First-principles data

C-type Y₂O₃, nickel on the yttrium site (NiY), charge -1, spin 1, on the Y site with 6 O at a mean 2.28 Å, about S6 symmetry
functional: DD-PBE0 on HSE06 geometries
sum of Ni atomic spin populations: 1.78 electrons
sum of O atomic spin populations: 0.21 electrons
sum of Y atomic spin populations: 0.01 electrons